DFT results

| Compound | System | Method | Remark | Relative energy of the upright or heaped isomer with respect to the flat-lying isomer [eV] |
|---|---|---|---|---|
| 3-atom Bi cluster on the bare TiC(100) surface | unreacted with the surface | DFT (PBEsol) | the same calculation in r2SCAN+rVV10 missed its lab check | 1.38 |